DFT results

- CeNiPd$_6$ (Fm-3m, cubic): r2SCAN V/N 15.8 Å3/atom